{"compound": "CsCl-type NiBe", "method": "DFT (r2SCAN)", "scattering efficiency of the strongest Raman line [×10⁻⁹ per cm per sr]": 0, "total Raman scattering efficiency [×10⁻⁹ per cm per sr]": 0}
{"compound": "AgPS3", "space_group": "C2/m", "system": "holes", "method": "HSE06 + SOC", "peak relaxation-time-normalized power factor at 300 K [×10¹⁰ W/(m K² s)]": 17, "peak relaxation-time-normalized power factor at 600 K [×10¹⁰ W/(m K² s)]": 33, "peak relaxation-time-normalized power factor at 900 K [×10¹⁰ W/(m K² s)]": 43}
{"compound": "CaGa2As2O7", "space_group": "R32", "method": "DFT (r2SCAN)", "maximum longitudinal piezoelectric coefficient e33* [C m⁻²]": 0.01, "maximum longitudinal piezoelectric coefficient d33* [pC/N]": 0.1, "absolute value of the hydrostatic piezoelectric charge coefficient [pC/N]": 0.0, "maximum longitudinal piezoelectric voltage coefficient [mV m/N]": 0.9, "maximum thickness-mode electromechanical coupling coefficient k_t² [%]": 0.0, "square of the largest thickness-shear coupling factor k [%]": 0.0}
{"compound": "kyanite (Al2SiO5)", "system": "n-type carriers", "method": "HSE06 + SOC", "peak relaxation-time-normalized power factor at 300 K [×10¹⁰ W/(m K² s)]": 2.7, "peak relaxation-time-normalized power factor at 600 K [×10¹⁰ W/(m K² s)]": 7.4, "peak relaxation-time-normalized power factor at 900 K [×10¹⁰ W/(m K² s)]": 13}
{"compound": "ZrCo2Si2", "space_group": "I4/mmm", "method": "DFT (r2SCAN)", "single-axis rms displacement u_rms (Zr, 298 K) [Å]": 0.064, "single-axis rms displacement u_rms (Co, 298 K) [Å]": 0.057, "single-axis rms displacement u_rms (Si, 298 K) [Å]": 0.060}
{"compound": "CaMg2Al2N4", "space_group": "Cm", "method": "DFT (r2SCAN)", "highest polar longitudinal optical phonon frequency [cm⁻¹]": 836}
{"compound": "BaTaSbO6", "space_group": "P-31c", "system": "at T = 300 K", "method": "DFT (r2SCAN)", "50% quantile of the κL-weighted phonon frequency distribution [cm⁻¹]": 56, "90% quantile of the κL-weighted phonon frequency distribution [cm⁻¹]": 202}
{"compound": "Sr2Pt2Cu", "space_group": "Immm", "method": "DFT (r2SCAN)", "a-axis resistivity at 300 K [micro-ohm cm]": 14, "b-axis resistivity at 300 K [micro-ohm cm]": 8.6, "resistivity ρc at T = 300 K [micro-ohm cm]": 22}